Crystal  Space group  Method  Result
TlHgNbBr6  P-31c, no. 163  r2SCAN+rVV10  electric field gradient Vzz at Br 15.7 ×10²¹ V/m²; EFG asymmetry parameter η at the Br site 0.46; size of the Br NMR quadrupolar coupling CQ 117 MHz; highest-frequency Br NQR line 60.5 MHz
La2Pd4InSn  P-3m1  r2SCAN  electric field gradient Vzz at La -6.36 ×10²¹ V/m²; EFG asymmetry parameter η at the La site 0.00; size of the La NMR quadrupolar coupling CQ 31.7 MHz; highest-frequency La NQR line 6.78 MHz; electric field gradient Vzz at In 19.2 ×10²¹ V/m²; EFG asymmetry parameter η at the In site 0.00
C11H14Cl2F4N2OOs  P-1, no. 2  r2SCAN+rVV10  electric field gradient Vzz at O -14.1 ×10²¹ V/m²; EFG asymmetry parameter η at the O site 0.82; size of the O NMR quadrupolar coupling CQ 8.70 MHz; highest-frequency O NQR line 2.37 MHz
LaAg2MnCl8  P-1  r2SCAN+U+rVV10  electric field gradient Vzz at Mn -0.60 ×10²¹ V/m²; EFG asymmetry parameter η at the Mn site 0.91; size of the Mn NMR quadrupolar coupling CQ 4.81 MHz; highest-frequency Mn NQR line 1.29 MHz
TiTa2Nb2  C2/m, no. 12  r2SCAN  electric field gradient Vzz at Ti 0.72 ×10²¹ V/m²; EFG asymmetry parameter η at the Ti site 0.34; size of the Ti NMR quadrupolar coupling CQ 4.28 MHz; highest-frequency Ti NQR line 0.907 MHz; electric field gradient Vzz at Ta 2.40 ×10²¹ V/m²; EFG asymmetry parameter η at the Ta site 0.48
V2CrRu  P4/mmm  r2SCAN  electric field gradient Vzz at V 0.18 ×10²¹ V/m²; EFG asymmetry parameter η at the V site 0.17; size of the V NMR quadrupolar coupling CQ 0.230 MHz; highest-frequency V NQR line 0.049 MHz; electric field gradient Vzz at Cr -1.59 ×10²¹ V/m²; EFG asymmetry parameter η at the Cr site 0.00
CsK2In3Cl6  C2/m  r2SCAN+rVV10  electric field gradient Vzz at Cs 11.5 ×10²¹ V/m²; EFG asymmetry parameter η at the Cs site 0.39; size of the Cs NMR quadrupolar coupling CQ 0.954 MHz; highest-frequency Cs NQR line 0.201 MHz; electric field gradient Vzz at K -1.13 ×10²¹ V/m²; EFG asymmetry parameter η at the K site 0.24
BaGdB12  P4/mmm, no. 123  r2SCAN  electric field gradient Vzz at Gd 0.54 ×10²¹ V/m²; EFG asymmetry parameter η at the Gd site 0.99; size of the Gd NMR quadrupolar coupling CQ 16.4 MHz; highest-frequency Gd NQR line 9.46 MHz
Tl2HfI5Cl  I4mm, no. 107  r2SCAN+rVV10  electric field gradient Vzz at Tl 1.87 ×10²¹ V/m²; EFG asymmetry parameter η at the Tl site 0.21; electric field gradient Vzz at Hf -17.7 ×10²¹ V/m²; EFG asymmetry parameter η at the Hf site 0.00; size of the Hf NMR quadrupolar coupling CQ 1440 MHz; highest-frequency Hf NQR line 308 MHz
Ag4AuZn2  Pbam, no. 55  r2SCAN  electric field gradient Vzz at Zn 1.86 ×10²¹ V/m²; EFG asymmetry parameter η at the Zn site 0.50; size of the Zn NMR quadrupolar coupling CQ 5.49 MHz; highest-frequency Zn NQR line 1.58 MHz
Y4GeSbTe2  P2/m, no. 10  r2SCAN+rVV10  electric field gradient Vzz at Ge 0.93 ×10²¹ V/m²; EFG asymmetry parameter η at the Ge site 0.04; size of the Ge NMR quadrupolar coupling CQ 4.39 MHz; highest-frequency Ge NQR line 0.731 MHz; electric field gradient Vzz at Sb 1.53 ×10²¹ V/m²; EFG asymmetry parameter η at the Sb site 0.27
LaPd3Ge  Cmcm, no. 63  r2SCAN  electric field gradient Vzz at La 1.59 ×10²¹ V/m²; EFG asymmetry parameter η at the La site 0.26; size of the La NMR quadrupolar coupling CQ 7.92 MHz; highest-frequency La NQR line 1.69 MHz; electric field gradient Vzz at Ge -3.43 ×10²¹ V/m²; EFG asymmetry parameter η at the Ge site 0.80